{"compound": "cubic antiperovskite SnSr3O", "method": "optPBE-vdW", "bulk modulus [GPa]": 46}
{"compound": "Ga3AlSb3As", "space_group": "Amm2", "method": "r²SCAN", "mean distance from As to its 4 nearest neighbours [Å]": 2.536}
{"compound": "Ga2Al3N2P3", "space_group": "P1", "system": "neutral Ga-on-Al antisite (site 2 of 3), 30-atom cell, from the pure elements", "method": "WC", "remark": "doubtful: it includes the strain energy of another functional's geometry", "formation energy [eV]": 0.75}
{"compound": "GaNiPdSc", "space_group": "F-43m, #216", "method": "r²SCAN-L", "density of states within about 0.2 eV of the Fermi level [states/eV per atom]": 0.551, "mean Fermi velocity [10⁵ m/s]": 5.352}
{"compound": "BiY2O2", "space_group": "I4/mmm, #139", "system": "substitutional In impurity at the Bi site (In_{Bi}), 1 in 5", "method": "r²SCAN", "substitution energy [eV]": 1.18}
{"compound": "Sn2Si7C", "space_group": "R3m, #160", "method": "PET-OMAD-S (machine-learned potential)", "formation energy [eV per atom]": 0.22}
{"compound": "Sr5Ir3O12", "space_group": "P-62m", "system": "Mo substituting for Ir, 1 in 6", "method": "r²SCAN", "spin polarisation near the Fermi level [%]": -10.02, "net spin moment of the cell [μB]": 1.18, "largest spin moment on one atom [μB]": 0.855}
{"compound": "Sc4BBrCl4", "space_group": "C2/m, #12", "system": "neutral Cl vacancy (V_{Cl}) (4-fold site), 30-atom cell, from the pure elements", "method": "HSE06", "remark": "doubtful: it includes the strain energy of another functional's geometry", "formation energy [eV]": 4.32}
{"compound": "TiSnO3(010) surface", "space_group": "P21/m, #11", "system": "7.5 Å film", "method": "PBEsol+U", "remark": "doubtful: it includes the strain energy of another functional's geometry", "surface energy [J/m²]": 0.63}
{"compound": "ZnNaKSe2", "space_group": "C2/c, #15", "method": "r²SCAN", "volume [Å³ per atom]": 27.8}
{"compound": "RhTaP", "space_group": "Pnma, #62", "system": "substitutional Sb impurity at the P site (Sb_{P}), 1 in 8", "method": "OFR2", "density of states within about 0.4 eV of the Fermi level [states/eV per atom]": 0.524}
{"compound": "Cu6Ag(11-20) surface", "space_group": "R-3, #148", "system": "6.8 Å film", "method": "PBEsol", "work function [eV]": 4.50}
{"compound": "In2PAs", "space_group": "R3, #146", "system": "substitutional Ge impurity at the As site (Ge_{As}) (site 1 of 2), 1 in 8", "method": "r²SCAN", "lattice constant a [Å]": 10.41, "lattice constant c [Å]": 12.64, "mean distance from the doped site to its 4 nearest neighbours [Å]": 2.661, "change in volume per atom [%]": -0.188}
{"compound": "CsCl-type cobalt monosilicide", "system": "substitutional Li impurity at the Si site (Li_{Si}), 1 in 16", "method": "r²SCAN", "lattice constant a [Å]": 2.752, "mean distance from the doped site to its 8 nearest neighbours [Å]": 2.447, "change in volume per atom [%]": -1.152}
{"compound": "Ir6Nb7(10-11) surface", "space_group": "R-3m, #166", "system": "13.4 Å film", "method": "HSE06", "remark": "doubtful: it includes the strain energy of another functional's geometry", "surface energy [J/m²]": 2.92}
{"compound": "Co3FeScZr3", "space_group": "C2/c, #15", "method": "r²SCAN", "volume [Å³ per atom]": 16.2}